- sodium lithium chloride NaLiCl2 [P4/mmm], (110) face, 10.7 Å thick layer: DFT-PBE CBM depth below vacuum 1.36 eV
- hafnium disulfide (HfS2) [P6_3/mmc], atomically thin sheet, 4-layer: rev-vdW-DF2 CBM depth below vacuum 6.16 eV
- monoclinic aluminum niobate (001), 18.5 Å thick layer: HSE06@PBE CBM depth below vacuum 2.86 eV
- Pt4TeS3Se4, atomically thin sheet: DFT-PBEsol (remark: doubtful) CBM depth below vacuum 4.45 eV
- hafnium zirconium tin sulfide HfZrSn2S8 [Pm], atomically thin sheet, 2-layer: optB88-vdW CBM depth below vacuum 5.60 eV
- cinnabar-type mercury telluride (10-10), 17.8 Å thick layer: BLYP CBM depth below vacuum 4.00 eV; vs expt.: HgTe (F-43m): electron affinity 5.5 eV
- AlN [F-43m], (110) surface, 6.2 Å film: HSE03 CBM depth below vacuum 3.04 eV; vs expt.: AlN (wurtzite, P63mc): electron affinity 1.9 eV (298 K)
- cadmium germanium phosphide chalcopyrite (110), 6.1 Å thick layer: DFT-PBEsol CBM depth below vacuum 4.89 eV; vs expt.: CdGeP2 (chalcopyrite, I-42d): electron affinity 3.98 eV
- zinc tungstate (ZnWO4) [P2/c], (010) face, 11.6 Å thick layer: vdW-DF-cx CBM depth below vacuum 4.23 eV
- silicon arsenide (SiAs), atomically thin sheet: DFT-r2SCAN CBM depth below vacuum 3.69 eV
- hexagonal lanthanum chloride (0001), 8.8 Å thick layer: DFT-PBEsol CBM depth below vacuum 3.50 eV
- molybdenum disulfide (MoS2), neutral molybdenum-site vacancy in a sheet, 36-atom simulation cell, biaxially strained in-plane by +1.2%: DFT-HSE06 (remark: doubtful) CBM depth below vacuum 5.48 eV